Task: estimate the r2SCAN meta-GGA result for CoInSn2 [Aea2] (remark: the magnetic order is undecided).
Answer: maximum local magnetic moment 0.55 μB, saturation magnetic polarisation J_s 0.00 T, Fermi-level spin polarization magnitude 0.00 % and energy of the lowest non-ferromagnetic order relative to the ferromagnetic state -0.4 meV per magnetic atom

Task: estimate the r2SCAN+rVV10 result for the (010) facet of TiSe5 [Cmcm, #63].
Answer: ionization potential (IP) 4.9 eV